Simulation summary

clean germanium (100) surface with p(2×2) dimer buckling, band of the antisymmetric deformation of CH3 bonded to C (mixed with the antisymmetric deformation of CH3 bonded to N; scissor of CH2 bonded to C and N; 9 modes per cell) at the reacting site after the step Hf(NEtMe)4 → Hf(NEtMe)3* + NEtMe*, simulation cell of 1.3 nm² / r2SCAN+rVV10 (remark: the product may have lower forms) / ν̃_harm of the band's lowest-wavenumber component: 1454 1/cm / highest harmonic frequency in the band: 1488 1/cm
low-cristobalite SiO₂(101) (single-silanol coverage: 4.9 nm⁻²), band of the Si-O stretch of OH bonded to Si (mixed with the bend of OH bonded to Si; motion of the slab's own bonds; 6 modes per cell) at the reacting site before the step O-H* + SiMe2(NMe2)2 → O-SiMe(NMe2)2* + CH4, simulation cell of 1.6 nm² / r2SCAN+rVV10 (remark: such values missed their lab check in r2SCAN+rVV10) / ν̃_harm of the band's lowest-wavenumber component: 890 1/cm / highest harmonic frequency in the band: 957 1/cm / harmonic frequency (E ⊥ surface): 924 1/cm / band position (harmonic, electric vector parallel to the surface): 911 1/cm
AlN(0001) surface with 75% of the surface Al sites terminated by OH and 25% by H₂O, band of the Al-O stretch of OH2 bonded to Al (mixed with the motion of the slab's own bonds; 3 modes per cell), simulation cell of 1.0 nm² / r2SCAN+rVV10 (remark: the slab has an unscreened polarization field; noisy force constants) / ν̃_harm of the band's lowest-wavenumber component: 599 1/cm / highest harmonic frequency in the band: 608 1/cm / harmonic frequency (E ⊥ surface): 607 1/cm / band position (harmonic, electric vector parallel to the surface): 602 1/cm
Ru(0001) with no preadsorbed species, band of the rock of CH3 bonded to N (mixed with the antisymmetric N-C stretch of CH3 bonded to N; the 3rd highest in wavenumber of 3 such; 2 modes per cell) at the reacting site before the step NMe2* → NMe* + CH3* (earlier: NMe2 is adsorbed alone), simulation cell of 1.0 nm² / r2SCAN+rVV10 (remark: such values missed their lab check in r2SCAN+rVV10) / ν̃_harm of the band's lowest-wavenumber component: 1039 1/cm / highest harmonic frequency in the band: 1063 1/cm
Si(001)-(2×1) surface terminated with hydrogen except at the reaction site, band of the antisymmetric deformation of GeH3 bonded to Ge (2 modes per cell) at the reacting site after the step Ge2H6(g) → Ge2H5* + H* (at the two atoms of one dimer (bare Si and bare Si)), simulation cell of 2.4 nm² / r2SCAN+rVV10 (remark: the product may have lower forms) / ν̃_harm of the band's lowest-wavenumber component: 879 1/cm / highest harmonic frequency in the band: 883 1/cm
bare GaAs(110) surface with no adsorbates, band of the umbrella of CH3 bonded to Si (3 modes per cell) at the reacting site after the step SiMe3(NMe2) → SiMe3* + NMe2*, simulation cell of 1.4 nm² / r2SCAN+rVV10 (remark: the product may have lower forms) / ν̃_harm of the band's lowest-wavenumber component: 1235 1/cm / highest harmonic frequency in the band: 1260 1/cm / harmonic frequency (E ⊥ surface): 1248 1/cm / band position (harmonic, electric vector parallel to the surface): 1240 1/cm
GaN(10-10) surface with each top-layer Ga capped by one NH₂ and each top-layer N by one H, band of the rock of CH3 bonded to Si (mixed with the antisymmetric Si-C stretch of CH3 bonded to Si; the 2nd highest in wavenumber of 3 such; 2 modes per cell) at the reacting site after the step N-H* + SiMe3(NMe2) → N-SiMe3* + HNMe2, simulation cell of 1.0 nm² / r2SCAN+rVV10 (remark: the product may have lower forms) / ν̃_harm of the band's lowest-wavenumber component: 747 1/cm / highest harmonic frequency in the band: 758 1/cm
bare m-HfO₂(-111), band of the rock of CH3 bonded to Si (the highest in wavenumber of 3 such; 3 modes per cell) at the reacting site after the step SiMe3Cl → SiMe3* + Cl*, simulation cell of 1.3 nm² / r2SCAN+rVV10 (remark: such values missed their lab check in r2SCAN+rVV10; the product may have lower forms) / ν̃_harm of the band's lowest-wavenumber component: 827 1/cm / highest harmonic frequency in the band: 859 1/cm / harmonic frequency (E ⊥ surface): 849 1/cm / band position (harmonic, electric vector parallel to the surface): 855 1/cm
Ir(111) with no preadsorbed species, band of the antisymmetric C-H stretch of CH3 bonded to C (mixed with the symmetric C-H stretch of CH2 bonded to C and Ir; 2 modes per cell) at the reacting site before the step Et* + H* → C2H6 (earlier: C2H6 dissociates at a bond to H), simulation cell of 1.0 nm² / r2SCAN+rVV10 (remark: such values missed their lab check in r2SCAN+rVV10) / ν̃_harm of the band's lowest-wavenumber component: 3000 1/cm / highest harmonic frequency in the band: 3025 1/cm